DFT results

crystal & symmetry & case & method & remark & specific surface energy [J m⁻²] \\
\hline
SiTa2 & #62 & (100) facet, 16.8 Å film & GGA-PBEsol & - & 3.46 \\
RhSbZn & #216 & (110) facet, 17.1 Å film & GGA-PBEsol & - & 1.08 \\
TiZn3Zr2 & #123 & (101) facet, 6.1 Å film & vdW-DF3-opt1 & doubtful: it includes the strain energy of another functional's geometry & 2.15 \\
Mg5Sb & Cmmm & (100) surface, 4.4 Å film & PBEsol+D3(BJ) & doubtful: it includes the strain energy of another functional's geometry & 0.97 \\
Ba6IrPt & #148 & (11-20) facet, 7.6 Å film & optB88-vdW & doubtful: it includes the strain energy of another functional's geometry & 0.53 \\
Al2Ru & #139 & (001) facet, 8.4 Å film & MACE-MPA-0 (machine-learned potential) & - & 1.59 \\
B3CV3 & #63 & (001) facet, 4.4 Å film & r2SCAN+D3(BJ) & - & 4.15 \\
Cs2AgCuO4 & Amm2 & (010) surface, 13.0 Å film & HSE06 hybrid DFT & - & 0.17 \\
Cd2MgS5Zn2 & #44 & (010) facet, 7.9 Å film & r2SCAN+D3(BJ) & doubtful: it includes the strain energy of another functional's geometry & 0.64 \\
Ca3NiPd & #11 & (010) facet, 8.3 Å film & optPBE-vdW & doubtful: it includes the strain energy of another functional's geometry & 0.83 \\
AgInSe2 & #33 & (010) facet, 4.3 Å film & PBEsol+D3 & doubtful: it includes the strain energy of another functional's geometry & 0.51 \\
Hg2S3TeZn2 & #156 & (11-20) facet, 8.1 Å film & r2SCAN+D4 & doubtful: it includes the strain energy of another functional's geometry & 0.20 \\
Ba3ZnN2O & P4/mmm & (110) surface, 14.4 Å film & GGA-PBEsol & - & 0.39 \\
MnTiW2 & #216 & (110) facet, 6.5 Å film & rMS-RPBEl & doubtful: it includes the strain energy of another functional's geometry & 2.89 \\
FeNi5 & #65 & (010) facet, 10.4 Å film & DFT-LDA & doubtful: it includes the strain energy of another functional's geometry & 3.15 \\
GeNiZr & #62 & (001) facet, 10.9 Å film & r2SCAN+rVV10 & - & 2.73 \\
Sc8Te & P-62m & (10-10) surface, 7.2 Å film & HSE03 & doubtful: it includes the strain energy of another functional's geometry & 1.39 \\
ScTiNi & Pnma & (001) surface, 3.7 Å film & r2SCAN meta-GGA & - & 1.72 \\
Y2Sb & P4/nmm & (001) surface, 8.4 Å film & DFT-LDA & doubtful: it includes the strain energy of another functional's geometry & 0.95 \\
Al2Au6Cu & #69 & (010) facet, 11.2 Å film & r2SCAN+D3(BJ)-ATM & - & 0.99 \\
AsLaNZn & #186 & (11-20) facet, 4.0 Å film & DFT-LDA & doubtful: it includes the strain energy of another functional's geometry & 0.89 \\
Ir6Mg5Ti & #71 & (001) facet, 13.0 Å film & HISS & doubtful: it includes the strain energy of another functional's geometry & 1.94 \\
GeSiO4 & Pc & (010) surface, 21.2 Å film & GGA-PBEsol & - & 1.52 \\
PtRhW & #44 & (110) facet, 8.9 Å film & HSE06 hybrid DFT & doubtful: it includes the strain energy of another functional's geometry & 2.57 \\
CuK2NbSe4 & #70 & (010) facet, 16.7 Å film & r2SCAN meta-GGA & - & 0.24 \\
B2Fe & #194 & (10-10) facet, 7.2 Å film & MACE-MPA-0 (machine-learned potential) & - & 2.26 \\
Au2Cu3In & #189 & (10-10) facet, 12.7 Å film & optPBE-vdW & doubtful: it includes the strain energy of another functional's geometry & 0.89 \\
Ga2NY4 & #139 & (001) facet, 22.3 Å film & vdW-DF3-opt2 & doubtful: it includes the strain energy of another functional's geometry & 0.85 \\
UPTe & I4/mmm & (100) surface, 4.0 Å film & rVV10 & doubtful: it includes the strain energy of another functional's geometry & 0.86 \\
Ba2AgCu & P21/m & (010) surface, 9.3 Å film & r2SCAN meta-GGA & - & 0.49 \\
CrF6Tl2 & #164 & (11-20) facet, 8.7 Å film & r2SCAN meta-GGA & - & 0.17 \\
alpha-PbO2-type SnO2 & Pbcn & (110) surface, 11.0 Å film & DFT-LDA & doubtful: it includes the strain energy of another functional's geometry & 1.58 \\